DFT results

Al$_2$InP$_3$ (I-4m2) | GFN1-xTB (tight binding) | shear modulus (Hill average): 31.31 GPa | Young's modulus (Hill average): 81.80 GPa | elastic constant C11: 118.7 GPa | elastic constant C12: 37.09 GPa | elastic constant C13: 56.94 GPa | elastic constant C33: 93.81 GPa
GeSc$_2$S$_4$ (I-4m2) | PBE (remark: without LO-TO splitting) | highest zone-center phonon frequency: 308 cm-1
Fe (Fm-3m) | PET-OMat-S (machine-learned potential) | bulk modulus: 108 GPa; vs measured: Fe (Im-3m): bulk modulus = 168.3 GPa (isothermal)
GaGeSbTe$_4$ (I-4m2) | PBE | formation energy: -0.02 eV/atom
NiMnSe$_2$ (P-3m1) | PBE+SOC | net magnetic moment: 0.77 μB/atom
Hg$_2$CuNi (P4/mmm) | PBE | density: 13.41 g/cm³ | mean distance to the nearest neighbour: 2.752 Å | lattice constant a: 3.110 Å | lattice constant c: 6.700 Å | mean distance from the Ni site to its 14 nearest neighbours: 2.933 Å
SiGe (Cm) | HSE06 | calculated smallest direct gap: 1.433 eV
strontium monosilicide (Cmcm) | PBE | calculated band gap: 0.00 eV